DFT results

- clean monoclinic ZrO2(-111) surface, surface Zr atom (bonded to 6 O, and to F of the adsorbate; 0.8 Å below the adsorbate-free surface's top heavy atom; one of 2 alike) beside intact adsorbed ClF3, coverage 0.75 × 10¹⁴ cm⁻²: r2SCAN ΔSCF on r2SCAN+rVV10 geometries (remark: its lab check passed, but had no case like this; its calibration, in a metal, may not carry over; at best metastable, as a reacted form is lower; less sure for a transition metal in a compound) Zr 3d5/2 BE (vs. E_vac of the adsorbate-free surface, one-point calibration to experiment) 186.69 eV